crystal; symmetry; case; theory; remark; result
InSnBi(110) surface; No. 216; 5.2 Å thick film; DFT-r2SCAN; -; "mean nearest-neighbour distance 3.048 Å; z_max − z_min of the slab's atomic positions 3.296 Å; shortest interatomic distance 3.001 Å"
MgLaPd2; No. 166; neutral La vacancy, cell size N_atoms = 64; DFT-PBEsol; -; density of states N(E) averaged over approximately E_F ± 0.4 eV 0.468 states/eV per atom
SnSi6Ge7; No. 8; Sb-on-Ge substitution (site 7 of 7), 1 out of 21; DFT-PBEsol; doubtful; ΔE_sub 0.91 eV
ScHfGa6; No. 123; neutral Ga vacancy (next to 8 Ga and 4 Hf), cell size N_atoms = 32; HISS; -; density of states N(E) averaged over approximately E_F ± 0.4 eV 0.271 states/eV per atom